Calculated properties

| Formula | Symmetry | Functional | m_e* [mₑ] |
|---|---|---|---|
| GaSbO4 | P2/c, monoclinic | AK13 | 0.26 |
| RbAlIn2Cl6 | R3 | PBEsol | 1.45 |
| Ca6SeS5 | P-62m | r2SCAN | 0.51 |
| SrSnN2 | I-42d, tetragonal | PBEsol | 0.22 |
| ordered Mg0.75Zn0.25S0.75Te0.25 | Pm, monoclinic | LDA | 0.21 |
| CsC2N2Br | R-3m, rhombohedral | r2SCAN | 0.98 |
| RbNa4CuO2Se | P4/mmm, tetragonal | LDA | 0.58 |
| SrLiSb | P-6m2, hexagonal | r2SCAN | 0.61 |
| ordered CdSiP1.5Sb0.5 | C2, monoclinic | TASK | 0.29 |
| NaAsS2 | Cc, monoclinic | PBEsol | 0.47 |
| LiScIrSb | F-43m, cubic | PBEsol | 0.96 |
| NaSrAs | F-43m | TM | 0.19 |